Simulation summary

ordered Ge0.5Si0.5O2 (P3_121); r2SCAN; highest polar LO phonon frequency: 1127 cm-1
calcium manganese telluride (CaMnTe2) (P-3m1); r2SCAN+rVV10 and HSE06; highest polar LO phonon frequency: 251 cm-1
bismuth manganese indium oxide (Bi2MnInO6) (P1); r2SCAN+U and HSE06; highest polar LO phonon frequency: 662 cm-1
strontium scandium aluminum selenide (Sr2ScAlSe5) (Cmc2_1); r2SCAN and r2SCAN+rVV10; highest polar LO phonon frequency: 431 cm-1
Ag2HgSiTeS3 (Cm); r2SCAN and r2SCAN+rVV10; highest polar LO phonon frequency: 532 cm-1
c-Zr3N4 (I-43d); r2SCAN; highest polar LO phonon frequency: 635 cm-1
barium zinc manganese telluride (BaZnMnTe3) (Cmcm); r2SCAN+rVV10 and PBEsol+U; highest polar LO phonon frequency: 197 cm-1
YInWO6 (P42nm); r2SCAN; highest polar LO phonon frequency: 834 cm-1
zirconium tungstate (P-3m1); r2SCAN and r2SCAN+rVV10; highest polar LO phonon frequency: 1017 cm-1
La2FeSbO7 (Imma); r2SCAN+U and HSE06; highest polar LO phonon frequency: 691 cm-1
Ca3CuRhO6 (C2/c); PBEsol+U; highest polar LO phonon frequency: 639 cm-1
copper scandium oxide (Cu2ScO4) (C2/c); r2SCAN and HSE06; highest polar LO phonon frequency: 709 cm-1